Relaxed structures from a DFT study of interstitial Ar in Ge4Se3S (P-1)

They can include metastable forms and reference structures, such as a clean host or a free molecule. Learned potentials proposed many of the starting structures, and made any amorphous part.

A periodic cell (ArGe32S8Se24), relaxed in r2SCAN+rVV10:
65
Lattice="-11.7588 0.0165 -0.0215 3.5389 -2.9523 -10.8487 -3.7098 -11.5476 0.0072" pbc="T T T"
Ge -11.745 -13.442 -9.58
Ge -6.004 -13.394 -9.616
Ge -1.072 -7.693 -9.623
Ge -6.981 -7.601 -9.605
Ge -3.453 -10.589 -9.533
Ge -9.296 -10.535 -9.526
Ge 1.378 -4.801 -9.518
Ge -4.637 -4.703 -9.464
Se -2.512 -13.816 -9.381
Se -0.069 -10.9 -9.422
Se -5.997 -10.881 -9.29
Se -9.454 -8 -9.294
Se -3.573 -8.048 -9.281
Se -1.172 -5.152 -9.296
Se -8.48 -13.731 -9.217
Se -7.121 -5.087 -9.237
S -2.969 -10.936 -7.209
S -8.905 -10.863 -7.124
Se -6.551 -7.98 -7.096
Se -0.672 -7.93 -7.117
S -10.011 -5.103 -7.139
S -4.134 -5.108 -7.102
Se -7.715 -2.163 -7.066
Se -1.837 -2.185 -7.136
Ge -0.538 -10.476 -6.978
Ge -3.012 -13.4 -6.927
Ge -6.511 -10.525 -6.784
Ge -9.925 -7.512 -6.785
Ge -4.056 -7.53 -6.761
Ge -1.784 -4.687 -6.752
Ge -8.918 -13.266 -6.703
Ge -7.633 -4.699 -6.742
Ar -13.194 -12.148 -4.646
Ge -10.227 -9.872 -4.238
Ge -4.47 -9.637 -4.184
Ge -7.913 -6.984 -4.195
Ge -2.06 -6.787 -4.184
Ge -5.439 -3.958 -4.171
Ge -7.012 -12.629 -4.14
Ge -11.172 -3.874 -4.136
Se -10.001 -12.35 -3.855
Se -4.473 -12.189 -3.937
S -7.846 -9.423 -3.88
S -2.08 -9.168 -3.864
Se -5.385 -6.528 -3.93
Se -11.277 -6.444 -3.91
S -3.066 -3.515 -3.923
S -8.829 -3.726 -3.665
Ge -8.023 -1.796 -2.335
Se -10.852 -9.396 -1.753
Se -4.931 -9.348 -1.692
Se -8.298 -6.716 -1.672
Se -2.482 -6.343 -1.699
Se -11.852 -3.443 -1.704
Se -5.746 -3.827 -1.592
Se -3.444 -0.725 -1.615
Ge -7.44 -9.713 -1.476
Ge -13.385 -9.394 -1.531
Ge -2.613 -3.827 -1.546
Ge -0.451 -0.938 -1.456
Se -13.476 -11.894 -1.392
Ge -10.839 -6.892 -1.425
Ge -4.978 -6.797 -1.402
Ge -8.29 -4.229 -1.208
Ge -5.766 -1.35 -0.863

A periodic cell (ArGe32S8Se24, charge +2), relaxed in r2SCAN+rVV10:
65
Lattice="-11.7588 0.0165 -0.0215 3.5389 -2.9523 -10.8487 -3.7098 -11.5476 0.0072" pbc="T T T"
Ge -3.931 -10.172 -10.548
Se -10.316 -11.566 -10.081
Ge -1.191 -7.426 -9.686
Ge -11.553 -13.856 -9.457
Ge -5.828 -13.455 -9.432
Se -3.677 -7.907 -9.359
Ge -6.876 -7.636 -9.395
Ge -4.438 -4.921 -9.365
Ge 1.327 -4.663 -9.411
Se -6.353 -10.818 -9.246
Se -1.221 -4.932 -9.212
Se -8.24 -13.985 -9.086
Se -2.374 -13.705 -9.114
Ar -1.235 -10.551 -9.12
Se -9.363 -8.143 -9.105
Se -7.005 -5.145 -9.115
Ge -8.777 -10.456 -8.805
Se -0.766 -7.795 -7.087
S -4.038 -5.235 -6.995
S -9.997 -5.07 -7.05
Se -7.517 -2.163 -6.985
Se -6.471 -8.015 -6.889
Se -1.712 -2.147 -6.948
S -3.277 -10.84 -6.765
Ge -3.902 -7.651 -6.784
S -8.697 -11.059 -6.663
Ge -1.674 -4.763 -6.689
Ge -2.938 -13.202 -6.575
Ge -6.212 -10.548 -6.576
Ge -10.052 -7.445 -6.6
Ge -7.629 -4.718 -6.637
Ge -4.983 -2.005 -6.613
Ge -1.081 -10.222 -6.037
Ge -7.847 -7.059 -4.379
Ge -4.383 -9.905 -4.327
Ge -2.11 -6.759 -4.281
Ge -10.259 -9.727 -4.085
S -2.018 -9.236 -4.076
Ge -5.484 -3.915 -4.094
Ge 0.371 -3.879 -4.085
Ge -9.014 -1.126 -4.055
Ge -3.086 -1.141 -4.068
Se -5.423 -6.494 -3.86
Se -11.361 -6.44 -3.886
Se -10.192 -12.259 -3.772
S -7.855 -9.372 -3.771
S -8.982 -3.533 -3.808
S -3.101 -3.543 -3.769
Se -4.263 -12.368 -3.72
Se -8.573 -6.319 -1.771
Se -4.794 -9.406 -1.7
Se -2.587 -6.439 -1.74
Ge -13.335 -9.722 -1.618
Se -10.839 -9.328 -1.622
Se -11.902 -3.61 -1.577
Se -6.026 -3.537 -1.599
Se -3.526 -0.693 -1.573
Ge -5.045 -6.94 -1.459
Se -9.398 -0.729 -1.542
Ge -7.291 -9.718 -1.422
Ge -11.069 -6.804 -1.389
Ge -2.676 -3.917 -1.408
Ge -8.583 -3.729 -1.419
Ge -6.058 -0.999 -1.282
Ge -0.154 -1.093 -1.216

A periodic cell (ArGe32S8Se24, charge +2, atomic moments summing to 1.4 μB), relaxed in r2SCAN+rVV10 with forces of up to 0.13 eV/Å left:
65
Lattice="-11.7588 0.0165 -0.0215 3.5389 -2.9523 -10.8487 -3.7098 -11.5476 0.0072" pbc="T T T"
Se -5.824 -6.234 -10.596
Ge -5.948 -13.42 -9.518
Ge -11.838 -13.322 -9.478
Ge -6.902 -8.268 -9.542
Ge -3.943 -4.756 -9.506
Ge -3.301 -10.639 -9.353
Ge -9.375 -10.527 -9.424
Ge -0.863 -7.7 -9.406
Ge 1.386 -4.719 -9.328
Se -8.443 -13.851 -9.22
Se -2.568 -13.747 -9.203
Se -5.896 -10.884 -9.172
Se -0.135 -10.82 -9.173
Se -3.344 -8.133 -9.198
Se -9.395 -7.962 -9.237
Se -1.094 -5.136 -9.185
Ar -7.301 -4.791 -8.585
S -4.073 -5.207 -7.16
S -8.874 -10.882 -7.056
Se -6.421 -7.923 -7.106
S -2.982 -10.897 -6.981
Se -1.807 -2.183 -7.03
Se -0.559 -7.932 -6.91
S -10.143 -5.021 -6.92
Se -7.738 -1.948 -6.91
Ge -3.883 -7.607 -6.762
Ge -8.873 -13.296 -6.705
Ge -2.986 -13.314 -6.706
Ge -6.49 -10.494 -6.665
Ge -9.827 -7.438 -6.671
Ge -1.706 -4.724 -6.683
Ge -12.352 -10.494 -6.648
Ge -8.059 -4.272 -5.818
Ge -6.892 -12.641 -4.151
Ge -12.814 -12.344 -4.174
Ge 0.123 -3.917 -4.196
Ge -10.22 -9.668 -4.138
Ge -4.386 -9.659 -4.122
Ge -7.852 -6.959 -4.137
Ge -2.051 -6.88 -4.134
Ge -5.455 -3.929 -4.085
S -9.249 -3.275 -3.954
S -3.104 -3.534 -3.854
Se -10.259 -12.206 -3.825
Se -4.374 -12.217 -3.85
S -7.809 -9.349 -3.83
S -2 -9.28 -3.785
Se -5.357 -6.471 -3.839
Se -11.283 -6.414 -3.839
Ge -8.246 -4.114 -1.738
Se -11.967 -3.508 -1.746
Se -9.513 -0.549 -1.692
Se -10.795 -9.273 -1.638
Se -4.879 -9.338 -1.613
Se -8.291 -6.577 -1.579
Se -2.452 -6.396 -1.629
Se -3.593 -0.638 -1.639
Ge -2.692 -3.865 -1.461
Se -5.841 -3.539 -1.544
Ge -13.341 -9.576 -1.427
Ge -7.402 -9.641 -1.434
Ge -10.851 -6.766 -1.366
Ge -0.266 -0.992 -1.38
Ge -4.927 -6.815 -1.31
Ge -6.083 -0.967 -1.349

A periodic cell (ArGe32S8Se24, charge -2), relaxed in r2SCAN+rVV10 with forces of up to 0.12 eV/Å left:
65
Lattice="-11.7588 0.0165 -0.0215 3.5389 -2.9523 -10.8487 -3.7098 -11.5476 0.0072" pbc="T T T"
Ge -5.93 -13.425 -9.564
Ge -3.442 -10.566 -9.566
Ge -6.946 -7.641 -9.625
Ge -1.055 -7.638 -9.584
Ge -11.75 -13.487 -9.507
Se -0.028 -10.929 -9.51
Ge -9.239 -10.564 -9.529
Ge -4.579 -4.757 -9.491
Ge 1.364 -4.837 -9.506
Se -2.514 -13.841 -9.328
Se -5.97 -10.899 -9.253
Se -9.429 -8.043 -9.282
Se -3.55 -8.039 -9.25
Se -7.073 -5.116 -9.251
Se -8.424 -13.785 -9.177
Se -1.156 -5.12 -9.249
S -2.93 -10.911 -7.26
S -8.884 -10.923 -7.102
Ge -0.466 -10.486 -7.097
Se -6.531 -7.992 -7.095
Se -0.651 -7.958 -7.09
S -4.07 -5.161 -7.122
S -9.96 -5.145 -7.134
Se -1.776 -2.204 -7.076
Se -7.689 -2.168 -6.998
Ge -2.967 -13.353 -6.882
Ge -6.493 -10.523 -6.76
Ge -8.851 -13.32 -6.674
Ge -4.027 -7.565 -6.732
Ge -9.895 -7.54 -6.733
Ge -1.693 -4.762 -6.745
Ge -7.591 -4.725 -6.738
Ar -13.23 -11.669 -4.7
Ge -10.271 -9.928 -4.165
Ge -10.649 -3.37 -4.151
Ge -7.001 -12.607 -4.082
Ge -4.571 -9.589 -4.112
Ge -8.023 -6.848 -4.128
Ge -2.04 -6.659 -4.126
Ge -5.409 -3.943 -4.14
S -7.928 -9.645 -3.87
Se -11.317 -6.488 -3.95
Se -5.425 -6.493 -3.936
S -8.454 -4.389 -3.929
S -3.008 -3.505 -3.873
Se -10.304 -12.513 -3.753
Se -4.499 -12.156 -3.835
S -2.24 -9.002 -3.755
Ge -8.797 -2.124 -2.777
Se -10.894 -9.446 -1.702
Se -2.525 -6.267 -1.651
Se -11.705 -3.428 -1.742
Se -5.051 -9.318 -1.648
Se -8.29 -6.847 -1.641
Se -5.746 -3.716 -1.578
Se -3.589 -0.76 -1.594
Ge -7.598 -9.685 -1.521
Ge -13.429 -9.339 -1.473
Ge -10.835 -6.908 -1.529
Ge -2.498 -3.75 -1.538
Ge -5.036 -6.748 -1.437
Se -13.465 -11.823 -1.333
Ge -8.207 -4.071 -1.29
Ge -6.043 -1.188 -1.318
Ge -0.394 -0.952 -1.336

A periodic cell (ArGe32S8Se24, charge +1, atomic moments summing to 0.7 μB), relaxed in r2SCAN+rVV10:
65
Lattice="-11.7588 0.0165 -0.0215 3.5389 -2.9523 -10.8487 -3.7098 -11.5476 0.0072" pbc="T T T"
Ge -11.764 -13.415 -9.644
Ge -6.025 -13.371 -9.573
Ge -1.087 -7.703 -9.633
Ge -6.989 -7.608 -9.588
Ge -3.457 -10.599 -9.513
Ge -9.33 -10.533 -9.546
Ge 1.426 -4.799 -9.509
Ge -4.631 -4.683 -9.479
Se -2.518 -13.817 -9.404
Se -0.102 -10.878 -9.435
Se -8.491 -13.712 -9.259
Se -6.007 -10.874 -9.279
Se -3.58 -8.053 -9.27
Se -9.468 -7.995 -9.325
Se -7.108 -5.089 -9.253
Se -1.13 -5.162 -9.233
S -8.923 -10.851 -7.151
S -2.971 -10.944 -7.195
Se -6.574 -7.969 -7.087
Se -0.671 -7.932 -7.136
S -9.987 -5.104 -7.142
S -4.153 -5.088 -7.101
Se -7.724 -2.169 -7.131
Se -1.849 -2.162 -7.119
Ge -0.541 -10.48 -6.972
Ge -3.003 -13.406 -6.946
Ge -6.535 -10.514 -6.762
Ge -9.915 -7.527 -6.816
Ge -7.611 -4.693 -6.768
Ge -8.949 -13.258 -6.742
Ge -4.079 -7.511 -6.737
Ge -1.834 -4.642 -6.656
Ar -13.188 -12.212 -4.641
Ge -10.236 -9.802 -4.265
Ge -4.434 -9.657 -4.203
Ge -7.943 -6.932 -4.181
Ge -2.032 -6.842 -4.188
Ge -5.473 -3.957 -4.224
Ge -7.032 -12.62 -4.145
Se -9.933 -12.323 -4.065
Ge -11.171 -3.855 -4.109
Se -4.465 -12.194 -3.912
S -7.862 -9.366 -3.882
S -2.046 -9.226 -3.851
Se -5.412 -6.491 -3.941
Se -11.258 -6.434 -3.895
S -3.106 -3.521 -3.942
S -8.793 -3.726 -3.547
Ge -7.764 -1.806 -2.516
Se -10.827 -9.446 -1.757
Se -4.931 -9.306 -1.72
Se -2.488 -6.373 -1.72
Se -11.9 -3.485 -1.689
Se -8.319 -6.715 -1.628
Ge -2.666 -3.857 -1.566
Se -5.9 -3.675 -1.617
Se -3.458 -0.696 -1.607
Ge -7.434 -9.685 -1.484
Ge -13.349 -9.557 -1.515
Ge -0.373 -0.99 -1.466
Ge -10.868 -6.935 -1.404
Ge -4.983 -6.779 -1.433
Se -9.639 -0.533 -1.396
Ge -8.398 -4.297 -1.065
Ge -5.698 -1.216 -0.549

A periodic cell (ArGe32S8Se24, charge +2), relaxed in r2SCAN+rVV10 with forces of up to 0.11 eV/Å left:
65
Lattice="-11.7588 0.0165 -0.0215 3.5389 -2.9523 -10.8487 -3.7098 -11.5476 0.0072" pbc="T T T"
Ge -3.876 -10.452 -10.477
Ge -1.218 -7.256 -10.33
Ge -5.834 -13.499 -9.519
Ge -11.808 -13.407 -9.49
Se -0.225 -10.8 -9.407
Ge -9.214 -10.622 -9.358
Ge -6.891 -7.718 -9.415
Ge 1.34 -4.737 -9.407
Se -6.135 -10.917 -9.336
Se -3.413 -8.185 -9.254
Se -1.218 -4.957 -9.276
Ge -4.486 -4.946 -9.282
Se -8.305 -13.974 -9.187
Se -9.385 -8.115 -9.2
Se -7.025 -5.212 -9.166
Se -2.491 -13.757 -9.126
Ge -1.833 -9.557 -8.007
S -9.953 -5.193 -7.059
S -8.728 -11.059 -7.048
Se -7.553 -2.306 -7.031
Se -1.69 -2.193 -6.987
S -3.285 -10.816 -6.873
Se -6.508 -8.067 -6.887
Se -0.756 -7.739 -6.93
S -4.053 -5.123 -6.875
Ge -6.28 -10.657 -6.785
Ge -9.937 -7.612 -6.721
Ge -7.577 -4.806 -6.739
Ge -1.629 -4.792 -6.726
Ge -5.016 -1.908 -6.728
Ge -2.903 -13.227 -6.601
Ar -11.772 -10.877 -6.187
Ge -4.15 -7.421 -6.028
Ge -7.747 -7.137 -4.439
Ge -5.285 -4.036 -4.305
Ge -4.174 -9.833 -4.12
Ge -1.941 -7.068 -4.09
Ge -11.277 -3.961 -4.091
Ge -3.033 -1.207 -4.148
Ge -10.106 -9.695 -3.963
Ge -9.009 -1.207 -3.944
Se -4.225 -12.349 -3.752
S -7.689 -9.458 -3.776
Se -5.322 -6.565 -3.811
Se -11.23 -6.527 -3.837
S -2.95 -3.645 -3.818
Se -10.159 -12.275 -3.735
S -1.83 -9.442 -3.7
S -8.894 -3.618 -3.679
Se -8.377 -6.455 -1.734
Se -5.977 -3.555 -1.656
Se -4.737 -9.496 -1.604
Se -2.34 -6.53 -1.586
Se -11.806 -3.615 -1.583
Se -3.479 -0.757 -1.623
Se -10.695 -9.348 -1.511
Se -9.372 -0.749 -1.461
Ge -7.243 -9.798 -1.438
Ge -2.54 -4.001 -1.448
Ge -13.219 -9.73 -1.331
Ge -10.892 -6.821 -1.317
Ge -8.495 -3.928 -1.332
Ge -6.003 -0.997 -1.291
Ge -0.121 -1.093 -1.208
Ge -4.749 -7.053 -1.062

A periodic cell (ArGe32S8Se24, charge +2), relaxed in HSE06:
65
Lattice="-11.7588 0.0165 -0.0215 3.5389 -2.9523 -10.8487 -3.7098 -11.5476 0.0072" pbc="T T T"
Ge -3.915 -10.141 -10.537
Se -10.294 -11.547 -10.075
Ge -1.185 -7.424 -9.636
Ge -11.534 -13.85 -9.451
Ge -5.852 -13.455 -9.428
Se -3.674 -7.882 -9.358
Ge -6.868 -7.634 -9.401
Ge -4.436 -4.906 -9.371
Ge 1.329 -4.661 -9.418
Se -6.371 -10.815 -9.231
Se -1.222 -4.925 -9.213
Se -8.26 -13.974 -9.071
Se -2.363 -13.719 -9.108
Ar -1.236 -10.545 -9.115
Se -9.352 -8.134 -9.105
Se -7.003 -5.14 -9.129
Ge -8.765 -10.438 -8.794
Se -0.779 -7.779 -7.058
S -9.997 -5.082 -7.067
S -4.031 -5.239 -7.007
Se -7.515 -2.177 -6.981
Se -1.73 -2.141 -6.952
Se -6.465 -8.005 -6.894
Ge -3.911 -7.649 -6.779
S -8.7 -11.05 -6.662
S -3.28 -10.855 -6.747
Ge -7.632 -4.719 -6.659
Ge -1.674 -4.743 -6.7
Ge -2.953 -13.215 -6.574
Ge -6.231 -10.539 -6.577
Ge -10.056 -7.446 -6.613
Ge -4.988 -1.993 -6.602
Ge -1.1 -10.219 -6.032
Ge -7.854 -7.055 -4.354
Ge -4.381 -9.908 -4.31
Ge -2.104 -6.762 -4.292
Ge -10.249 -9.734 -4.077
S -2.031 -9.234 -4.071
Ge -5.486 -3.916 -4.078
Ge 0.385 -3.897 -4.08
Ge -9.009 -1.137 -4.059
Ge -3.087 -1.145 -4.074
Se -11.362 -6.455 -3.875
Se -5.428 -6.498 -3.87
Se -10.189 -12.266 -3.775
S -7.848 -9.37 -3.775
S -8.973 -3.533 -3.793
S -3.103 -3.539 -3.775
Se -4.265 -12.379 -3.732
Se -2.588 -6.442 -1.763
Se -8.573 -6.321 -1.765
Se -4.792 -9.411 -1.719
Ge -13.34 -9.73 -1.617
Se -10.841 -9.332 -1.627
Se -11.899 -3.619 -1.59
Se -6.024 -3.541 -1.592
Se -9.396 -0.741 -1.557
Se -3.526 -0.695 -1.58
Ge -5.035 -6.945 -1.484
Ge -7.286 -9.729 -1.437
Ge -11.072 -6.809 -1.379
Ge -2.674 -3.921 -1.425
Ge -8.578 -3.734 -1.409
Ge -6.057 -1.007 -1.288
Ge -0.151 -1.107 -1.234

A periodic cell (ArGe32S8Se24, charge +1, net moment 1 μB), relaxed in HSE06:
65
Lattice="-11.7588 0.0165 -0.0215 3.5389 -2.9523 -10.8487 -3.7098 -11.5476 0.0072" pbc="T T T"
Ge -11.755 -13.41 -9.661
Ge -6.028 -13.368 -9.564
Ge -1.095 -7.698 -9.645
Ge -6.998 -7.615 -9.574
Ge -3.459 -10.596 -9.528
Ge -9.33 -10.524 -9.541
Ge 1.431 -4.788 -9.526
Ge -4.632 -4.68 -9.475
Se -2.514 -13.809 -9.42
Se -0.103 -10.868 -9.443
Se -8.492 -13.71 -9.259
Se -6.008 -10.878 -9.286
Se -3.583 -8.051 -9.282
Se -9.478 -7.986 -9.314
Se -7.108 -5.098 -9.254
Se -1.128 -5.149 -9.251
S -2.974 -10.954 -7.219
S -8.935 -10.858 -7.153
Se -0.685 -7.922 -7.152
S -9.987 -5.098 -7.165
Se -7.715 -2.165 -7.162
Se -6.574 -7.966 -7.081
S -4.152 -5.1 -7.113
Se -1.856 -2.16 -7.123
Ge -3.005 -13.403 -6.963
Ge -0.554 -10.47 -6.989
Ge -8.944 -13.261 -6.751
Ge -6.551 -10.513 -6.78
Ge -9.934 -7.512 -6.821
Ge -4.072 -7.522 -6.754
Ge -7.62 -4.683 -6.79
Ge -1.834 -4.646 -6.693
Ar -13.169 -12.21 -4.662
Ge -10.227 -9.787 -4.238
Ge -4.442 -9.66 -4.179
Ge -7.928 -6.944 -4.177
Ge -2.035 -6.846 -4.176
Ge -5.468 -3.963 -4.208
Ge -7.005 -12.632 -4.132
Se -9.929 -12.317 -4.052
Ge -11.171 -3.868 -4.089
Se -4.461 -12.2 -3.882
S -7.858 -9.367 -3.861
Se -5.4 -6.499 -3.931
Se -11.258 -6.441 -3.894
S -3.11 -3.524 -3.913
S -2.06 -9.221 -3.819
S -8.781 -3.739 -3.543
Ge -7.78 -1.817 -2.532
Se -10.826 -9.424 -1.751
Se -4.936 -9.308 -1.708
Se -2.484 -6.384 -1.71
Se -11.906 -3.489 -1.681
Se -8.31 -6.713 -1.629
Se -5.913 -3.667 -1.616
Se -3.453 -0.702 -1.599
Ge -7.434 -9.693 -1.469
Ge -13.349 -9.555 -1.494
Ge -2.668 -3.871 -1.546
Ge -10.86 -6.924 -1.41
Ge -4.98 -6.782 -1.427
Ge -0.373 -0.995 -1.433
Se -9.628 -0.545 -1.379
Ge -8.395 -4.295 -1.091
Ge -5.692 -1.207 -0.57

A periodic cell (ArGe32S8Se24), relaxed in HSE06:
65
Lattice="-11.7588 0.0165 -0.0215 3.5389 -2.9523 -10.8487 -3.7098 -11.5476 0.0072" pbc="T T T"
Ge -11.739 -13.437 -9.607
Ge -6.013 -13.385 -9.606
Ge -1.074 -7.689 -9.624
Ge -6.987 -7.605 -9.592
Ge -3.459 -10.582 -9.543
Ge -9.299 -10.526 -9.525
Ge 1.389 -4.796 -9.533
Ge -4.633 -4.693 -9.464
Se -2.51 -13.814 -9.406
Se -0.071 -10.891 -9.436
Se -6.002 -10.878 -9.29
Se -9.461 -7.991 -9.288
Se -3.569 -8.044 -9.282
Se -1.161 -5.142 -9.307
Se -8.486 -13.723 -9.218
Se -7.116 -5.093 -9.239
S -2.972 -10.947 -7.234
S -10.003 -5.097 -7.16
S -8.916 -10.866 -7.133
Se -6.553 -7.971 -7.091
Se -0.677 -7.926 -7.125
S -4.131 -5.118 -7.116
Se -7.707 -2.164 -7.11
Se -1.847 -2.177 -7.143
Ge -3.015 -13.399 -6.953
Ge -0.55 -10.472 -6.995
Ge -6.527 -10.517 -6.793
Ge -9.933 -7.5 -6.794
Ge -4.052 -7.535 -6.766
Ge -7.633 -4.689 -6.766
Ge -1.786 -4.683 -6.773
Ge -8.921 -13.265 -6.715
Ar -13.181 -12.15 -4.665
Ge -10.211 -9.864 -4.204
Ge -4.483 -9.64 -4.166
Ge -7.906 -6.987 -4.182
Ge -2.059 -6.796 -4.176
Ge -5.437 -3.965 -4.155
Ge -6.992 -12.641 -4.134
Ge -11.16 -3.896 -4.116
Se -4.476 -12.19 -3.914
S -7.835 -9.42 -3.862
Se -11.275 -6.452 -3.902
Se -5.378 -6.531 -3.92
S -3.069 -3.523 -3.903
Se -9.996 -12.348 -3.843
S -2.101 -9.165 -3.833
S -8.813 -3.733 -3.641
Ge -8.016 -1.786 -2.336
Se -10.855 -9.383 -1.741
Se -4.939 -9.349 -1.686
Se -8.287 -6.722 -1.667
Se -2.481 -6.356 -1.696
Se -11.865 -3.447 -1.7
Se -5.753 -3.825 -1.585
Se -3.442 -0.733 -1.617
Ge -7.442 -9.721 -1.469
Ge -13.393 -9.393 -1.509
Ge -2.621 -3.845 -1.534
Se -13.482 -11.895 -1.381
Ge -10.829 -6.887 -1.424
Ge -4.976 -6.806 -1.402
Ge -0.455 -0.945 -1.438
Ge -8.29 -4.235 -1.22
Ge -5.753 -1.357 -0.871

A periodic cell (ArGe32S8Se24, charge -2), relaxed in HSE06:
65
Lattice="-11.7588 0.0165 -0.0215 3.5389 -2.9523 -10.8487 -3.7098 -11.5476 0.0072" pbc="T T T"
Ge -5.954 -13.418 -9.576
Ge -9.243 -10.539 -9.554
Ge -3.471 -10.54 -9.611
Ge -6.954 -7.65 -9.611
Ge -1.065 -7.638 -9.604
Ge -11.751 -13.478 -9.538
Se -0.03 -10.917 -9.546
Ge 1.36 -4.828 -9.517
Ge -4.589 -4.742 -9.482
Se -2.515 -13.838 -9.362
Se -5.992 -10.896 -9.252
Se -9.435 -8.026 -9.269
Se -3.563 -8.027 -9.271
Se -1.164 -5.121 -9.272
Se -8.446 -13.773 -9.166
Se -7.086 -5.113 -9.243
S -2.922 -10.921 -7.326
S -8.904 -10.911 -7.136
Ge -0.469 -10.485 -7.146
Se -6.528 -7.989 -7.098
Se -0.661 -7.952 -7.119
S -4.074 -5.163 -7.131
S -9.964 -5.124 -7.143
Se -1.777 -2.204 -7.105
Se -7.692 -2.171 -7.03
Ge -2.959 -13.34 -6.937
Ge -6.523 -10.522 -6.764
Ge -4.024 -7.569 -6.756
Ge -1.702 -4.762 -6.781
Ge -7.592 -4.726 -6.781
Ge -8.87 -13.3 -6.692
Ge -9.92 -7.513 -6.718
Ar -13.244 -11.637 -4.737
Ge -6.986 -12.634 -4.052
Ge -10.285 -9.916 -4.138
Ge -4.627 -9.575 -4.058
Ge -8.011 -6.852 -4.105
Ge -2.026 -6.683 -4.11
Ge -5.396 -3.955 -4.126
Ge -10.549 -3.296 -4.08
Se -11.287 -6.549 -3.952
S -7.949 -9.679 -3.854
Se -5.408 -6.514 -3.932
S -2.99 -3.532 -3.871
Se -4.502 -12.144 -3.807
S -8.408 -4.407 -3.777
Se -10.327 -12.518 -3.712
S -2.296 -9.015 -3.702
Ge -8.735 -1.99 -2.715
Se -10.911 -9.459 -1.69
Se -2.503 -6.277 -1.658
Se -11.663 -3.43 -1.74
Se -5.095 -9.32 -1.62
Se -8.246 -6.944 -1.635
Se -5.696 -3.749 -1.585
Se -3.561 -0.798 -1.589
Ge -7.646 -9.68 -1.499
Ge -10.792 -6.934 -1.532
Ge -2.472 -3.756 -1.548
Ge -13.446 -9.314 -1.448
Ge -5.035 -6.75 -1.434
Ge -8.196 -4.052 -1.377
Se -13.485 -11.805 -1.296
Ge -6.006 -1.254 -1.274
Ge -0.407 -0.981 -1.332

A periodic cell (ArGe32S8Se24, charge +2, net moment 2 μB), relaxed in HSE06:
65
Lattice="-11.7588 0.0165 -0.0215 3.5389 -2.9523 -10.8487 -3.7098 -11.5476 0.0072" pbc="T T T"
Se -5.834 -6.267 -10.572
Ge -5.943 -13.409 -9.522
Ge -11.842 -13.306 -9.463
Ge -6.915 -8.281 -9.519
Ge -3.944 -4.744 -9.495
Ge -3.304 -10.622 -9.359
Ge -9.37 -10.549 -9.423
Ge -0.873 -7.686 -9.417
Ge 1.366 -4.705 -9.319
Se -8.431 -13.831 -9.213
Se -2.569 -13.737 -9.192
Se -5.899 -10.871 -9.161
Se -0.131 -10.811 -9.177
Se -3.34 -8.12 -9.186
Se -9.394 -7.986 -9.243
Se -1.104 -5.123 -9.212
Ar -7.312 -4.762 -8.573
S -4.043 -5.212 -7.163
S -8.877 -10.873 -7.061
Se -6.418 -7.957 -7.102
S -2.979 -10.899 -6.993
Se -1.809 -2.168 -7.033
Se -0.566 -7.932 -6.924
S -10.156 -5.03 -6.922
Se -7.747 -1.933 -6.905
Ge -3.892 -7.601 -6.757
Ge -8.881 -13.279 -6.707
Ge -2.99 -13.305 -6.701
Ge -12.352 -10.485 -6.67
Ge -6.499 -10.501 -6.667
Ge -9.839 -7.438 -6.677
Ge -1.693 -4.711 -6.714
Ge -8.084 -4.256 -5.825
Ge -6.877 -12.641 -4.15
Ge -12.805 -12.357 -4.187
Ge 0.127 -3.921 -4.209
Ge -10.222 -9.667 -4.124
Ge -4.379 -9.665 -4.109
Ge -7.856 -6.955 -4.119
Ge -2.049 -6.885 -4.133
Ge -5.449 -3.931 -4.071
S -9.249 -3.282 -3.96
Se -4.36 -12.218 -3.856
Se -10.25 -12.204 -3.828
S -7.818 -9.334 -3.814
S -1.996 -9.276 -3.777
Se -5.359 -6.475 -3.835
Se -11.284 -6.423 -3.837
S -3.109 -3.525 -3.846
Se -11.965 -3.517 -1.767
Ge -8.243 -4.118 -1.728
Se -9.502 -0.569 -1.704
Se -10.793 -9.282 -1.631
Se -4.875 -9.345 -1.609
Se -8.296 -6.567 -1.574
Se -2.456 -6.411 -1.637
Se -3.579 -0.648 -1.647
Ge -2.682 -3.881 -1.464
Se -5.851 -3.534 -1.541
Ge -7.394 -9.659 -1.426
Ge -13.337 -9.598 -1.427
Ge -10.857 -6.777 -1.367
Ge -6.067 -0.958 -1.356
Ge -0.25 -1.002 -1.397
Ge -4.928 -6.821 -1.316
